DFT results

According to ωB97M-V/SMD//B3LYP-D4 with 12 explicit outer waters plus a DLPNO-CCSD(T) correction found without them, the reaction [Zn(NH$_3$)$_2$(H$_2$O)$_4$]²⁺ ⇌ [Zn(NH$_3$)$_2$(OH)(H$_2$O)$_2$]⁺ + H$_2$O + H⁺ in aqueous solution (remark: the same calculation in ωB97M-V/SMD missed its lab check; the method's mean absolute error on like measurements is 1.9 log units) has a pKa at 25 °C of 7.1.

At the ωB97M-V/SMD//B3LYP-D4 with no outer waters and a literature proton hydration energy level, [TeOF$_2$(OH)$_3$]⁻ = [TeO$_2$F$_2$(OH)$_2$]²⁻ + H⁺ (aqueous) (remark: this method missed its lab check; the method's mean absolute error on like measurements is 4.1 log units) shows a pKa at 25 °C of 10.6 and a standard Gibbs energy of reaction at 25 °C of 60.7 kJ/mol.